Computed values

Calculations on Co3AlFe2 (P-3m1) with PBEsol (remark: doubtful: it includes the strain energy of another functional's geometry) yield an energy of mixing from CoAl and CoFe in the Pm-3m structure of -4.687 meV/atom.